First-principles data

wurtzite Zn0.67Mg0.33O with germanium substituted on 4.17% of cation sites and a compensating cation-vacancy concentration of 4.17% of cation sites, zero stress, single Zn28Mg16Ge2O48 SQS, homogeneous polarization switching via the nonpolar h-BN-like phase by r²SCAN+rVV10 => average relative displacement of anions and cations on polarization reversal 1.139 Å, path-averaged Z* per anion -2.03 e
monoclinic hafnium dioxide, Al(Hf)–Al(Hf) complex, charge -1, spin 1/2, about C1 symmetry, nucleus: Hf with 7 O at 2.02 to 2.32 Å, 2.18 Å from the atom with the most spin by PBEsol on HSE06 geometries (remark: this charge is never the stable one; the isotropic part lacks core polarization) => isotropic hyperfine coupling constant of ¹⁷⁷Hf 0.42 MHz, ¹⁷⁷Hf anisotropic hyperfine parameter b (A∥ = a + 2b) 1.39 MHz
the reaction SiH2I2* → SiHI2* + H* on Si-terminated C54-TiSi2(111) precovered with 3.7 N(CH3)2 per nm², 1.36 nm² cell by RPBE//rev-vdW-DF2 (remark: the layer rearranges into a higher form than its reference, and a lower one may exist) => activation energy of the reverse reaction from the separately adsorbed products 0.66 eV
a-InGaZnO (In:Ga:Zn = 2:3:1), In atom (bonded to 5 O; 3.77 Å from the defect) (the higher in coupling of 2 such) at interstitial H (charge -1; as H on metal; nearest metals Ga at 1.6 Å, In at 2.0 Å, Zn at 3.0 Å, Ga at 3.1 Å and In at 3.5 Å) by r²SCAN (remark: such values missed their lab check, which had only other elements; a learned potential made the glass; usually not the lowest form at this charge; includes a lasting rearrangement of the glass) => nuclear quadrupole interaction constant C_Q(¹¹⁵In) 181 MHz, EFG asymmetry parameter η 0.61